[r2SCAN+U] YMn2O5 (Pbam): root-mean-square displacement of Y along one axis at 298 K = 0.061 Å, root-mean-square displacement of Mn along one axis at 298 K = 0.056 Å, root-mean-square displacement of O along one axis at 298 K = 0.071 Å
[r2SCAN meta-GGA] CuCrGeS4 (Imma): root-mean-square displacement of Cu along one axis at 298 K = 0.097 Å, root-mean-square displacement of Cr along one axis at 298 K = 0.071 Å, root-mean-square displacement of Ge along one axis at 298 K = 0.083 Å, root-mean-square displacement of S along one axis at 298 K = 0.076 Å
[r2SCAN+U] Li2CoCl4 (P2/m, monoclinic): root-mean-square displacement of Li along one axis at 298 K = 0.169 Å, root-mean-square displacement of Co along one axis at 298 K = 0.115 Å, root-mean-square displacement of Cl along one axis at 298 K = 0.119 Å
[r2SCAN+rVV10] Sc2Te3 (R-3): root-mean-square displacement of Sc along one axis at 298 K = 0.100 Å, root-mean-square displacement of Te along one axis at 298 K = 0.098 Å